* Sn3PbBa2O9 (space group #123), under 5 GPa pressure: r²SCAN (remark: doubtful) orientationally averaged effective hole mass (harmonic average) 1.450 m₀